First-principles data

formula & case & method & remark & result \\
\hline
amorphous InGaZnO4 (cooled at 3 K/ps) & O atom (bonded to 1 Ga and 2 Zn; 2.99 Å from the defect) at an O vacancy holding one H (charge -1; as H on metal; the missing O was bonded to 1 Ga and 3 Zn; nearest metals Zn at 2.0 Å, Ga at 2.0 Å, In at 2.1 Å, Zn at 2.8 Å and Ga at 2.9 Å) & HSE06 on r2SCAN geometries & such values missed their lab check; a learned potential made the glass; metals trap two of the electrons, and in HSE06 such forms are almost never as stable as charge +1 & ¹⁷O quadrupole coupling C_Q (eQV_zz/h) 3.85 MHz \\
amorphous SiO2 with 4.1 OH per nm² & Si2Cl6 adsorbed on a full inhibitor layer of (dimethylamino)trimethylsilane (bound by SiMe3(NMe2) + H* → SiC3H9* + C2H7N; 2.8 per nm²), less one molecule per cell,, 1.45 nm² cell & ωB97M-V//r2SCAN+rVV10 & not checked against measurements; one patch of a glass that a learned potential made; the slab has a lower form & E_ads of the molecule (negative = bound) -0.66 eV \\